Calculations on a FeIr4(121) slab (I4/m) (terminated by FeIr4 over FeIr4) with r2SCAN yield a direction-averaged surface stress (tensile positive) of 3.8 N/m.